{"compound": "RbMo3Se3", "space_group": "P63/m", "method": "DFT-r2SCAN", "mass density [g cm⁻³]": 5.86, "formation energy ΔE_cp relative to the most competing phases [meV/atom]": -83, "E_coh [eV atom⁻¹]": 4.45}